Calculations on TlGaSb2O8 (Cmmm) with DFT (r2SCAN) yield a mean Bader charge (Tl) of 1.76 e, a mean Bader charge (Ga) of 2.07 e, a mean Bader charge (Sb) of 3.06 e and a mean Bader charge (O) of -1.24 e. With DFT (r2SCAN), we obtain for SrBiO(AsO4) (P-1) a mean Bader charge (Sr) of 1.68 e, a mean Bader charge (Bi) of 1.95 e, a mean Bader charge (As) of 2.79 e and a mean Bader charge (O) of -1.29 e. Calculations on Li2Ag2Cl5 (Ima2) with DFT (r2SCAN) yield a mean Bader charge (Li) of 0.91 e, a mean Bader charge (Ag) of 0.73 e and a mean Bader charge (Cl) of -0.65 e. Calculations on Ru5Ir (P-62m) with DFT (r2SCAN) yield a mean Bader charge (Ru) of 0.08 e and a mean Bader charge (Ir) of -0.41 e. With DFT (r2SCAN), we obtain for K2NHS2O7 (P21/c) a mean Bader charge (K) of 0.91 e, a mean Bader charge (N) of -0.67 e, a mean Bader charge (H) of 0.46 e, a mean Bader charge (S) of 3.88 e and a mean Bader charge (O) of -1.34 e. With DFT (r2SCAN), we obtain for Ta2PtAl3 (R-3m) a mean Bader charge (Ta) of 0.46 e, a mean Bader charge (Pt) of -4.59 e and a mean Bader charge (Al) of 1.23 e. With DFT (r2SCAN), we obtain for SrTe2F11 (Ibam) a mean Bader charge (Sr) of 1.78 e, a mean Bader charge (Te) of 3.01 e and a mean Bader charge (F) of -0.71 e. With DFT (r2SCAN), we obtain for VIr (Cmcm) a mean Bader charge (V) of 1.18 e and a mean Bader charge (Ir) of -1.18 e. Calculations on YMg4Pd (Pmma) with DFT (r2SCAN) yield a mean Bader charge (Y) of 1.32 e, a mean Bader charge (Mg) of 0.78 e and a mean Bader charge (Pd) of -4.20 e. Calculations on NiV2Se4 (P-3m1) with r2SCAN+rVV10 yield a mean Bader charge (Ni) of 0.60 e, a mean Bader charge (V) of 1.39 e and a mean Bader charge (Se) of -0.84 e. Calculations on Ti5Ni4P4 (I4/m) with DFT (r2SCAN) yield a mean Bader charge (Ti) of 1.27 e, a mean Bader charge (Ni) of -0.14 e and a mean Bader charge (P) of -1.45 e. Calculations on Ti8VGe2 (C2/m) with DFT (r2SCAN) yield a mean Bader charge (Ti) of 0.60 e, a mean Bader charge (V) of -0.87 e and a mean Bader charge (Ge) of -1.96 e. With DFT (r2SCAN), we obtain for MgZrRhGa (F-43m) a mean Bader charge (Mg) of 1.59 e, a mean Bader charge (Zr) of 1.41 e, a mean Bader charge (Rh) of -1.97 e and a mean Bader charge (Ga) of -1.03 e. Calculations on MnRu6Ga5 (Cmmm) with DFT (r2SCAN) yield a mean Bader charge (Mn) of 0.77 e, a mean Bader charge (Ru) of -0.56 e and a mean Bader charge (Ga) of 0.52 e. Calculations on PrMn6Sn6 (Immm) with DFT (r2SCAN) yield a mean Bader charge (Pr) of 1.34 e, a mean Bader charge (Mn) of 0.31 e and a mean Bader charge (Sn) of -0.53 e. With r2SCAN+U, we obtain for Mo2(PO4)(P2O7) (C2) a mean Bader charge (Mo) of 2.31 e, a mean Bader charge (P) of 3.90 e and a mean Bader charge (O) of -1.48 e.